DFT results

We ran r²SCAN on Al substituting for Ge (next to 4 Ir and 5 Ni) in IrNi3Ge2 in Pmc21 (1 in 8) and found that its substitution energy E_sub is -0.89 eV.
We ran r²SCAN+rVV10 on the (110) surface plane of RhNiCuZn in F-43m (4.1 Å thick layer) and found that its magnetization M is 0.27 Bohr magnetons per atom.
When the S(O) defect in delafossite YCuO2 in R-3m (site fraction 1/26) is calculated with r²SCAN, the length of lattice vector a is 3.546 Å, the unit cell dimension c is 17.14 Å, the ⟨d_NN⟩ at the dopant site is 2.012 Å and the relative variation of the volume per atom is 1.625 %.
We ran PET-OMAD-S (machine-learned potential) on Li2CdSiSe4 in I-42m and found that its volume is 23.4 A^3/atom.
We ran GGA-PBEsol on the neutral Kr(i) defect in BaAgBi in P-6m2 (24 atoms per supercell, pure elements as reference) and found that its defect formation energy is 2.24 eV.
We ran SevenNet-0 (machine-learned potential) on the neutral V(N) defect (next to 3 Nb and 3 Zr) in HfZrNb2N4 in P-6m2 (32 atoms per supercell, pure elements as reference) and found that its defect formation energy is 2.60 eV.
We ran GGA-PBEsol on the (010) surface plane of ordered Bi2Se0.5Te2.5 in C2/m (6.5 Å thick layer) and found that its WF is 4.24 eV.
We ran HISS on a (110) thin film of PdAuIn2 (approx. thickness 12 Å, Sb instead of the outermost In) (remark: doubtful) and found that its near-Fermi-level density of states (DOS, window half-width ≈ 0.2 eV) is 0.209 states/eV per atom.
We ran PET-MAD-S 1.6 (machine-learned potential) on Ca2N2S in C2/c (remark: without LO-TO splitting) and found that its top zone-centre optical mode is 1602 cm⁻¹.
When Ti2FePtSb2 in I-42d is calculated with HSE, the length of lattice vector a is 6.015 Å, the unit cell dimension c is 11.88 Å, the theoretical density is 9.117 g/cm^3, the mean nearest-neighbour distance is 2.556 Å and the mean interatomic distance between platinum and its 8 nearest neighbouring atoms is 2.653 Å.
When the (101) surface of CoAuSn4 in P4/mmm (3.7 Å film) is calculated with r²SCAN, the surface energy γ is 0.58 J m-2.
When the Ir(Hg) defect in cinnabar-type mercury(II) selenide (site fraction 1/12) is calculated with MACE-MPA-0+D3(BJ) (machine-learned potential), the substitution energy E_sub is 0.74 eV.
We ran MACE-MPA-0 (machine-learned potential) on Sc8CdAg3 in C2/m and found that its transverse wave speed c_T in a polycrystalline solid is 2.332 km/s and its θ_D from the mean sound velocity is 273.8 K.
We ran GGA-PBEsol on Mn2Ni12InGa in I4/mmm and found that its volume is 11.2 A^3/atom.
We ran PET-OMAD-S (machine-learned potential) on the neutral V(Ge) defect (site 3 of 15) in Ge15C in P1 (32-atom cell, Ge-rich growth conditions) and found that its defect formation energy is 1.74 eV.
We ran HSE on the (010) surface plane of CuGa2AsSe2 in Cmc2_1 (3.4 Å thick layer) and found that its surface energy γ is 0.24 J m-2.